First-principles data

Crystal & Space group & Theory & Mean distance from I to its 3 nearest neighbours [Å] & Mean distance from Br to its 3 nearest neighbours [Å] \\
\hline
Bi₄Se₄IBr₃ & Cm & r2SCAN+D3(BJ) & 3.241 & 3.093 \\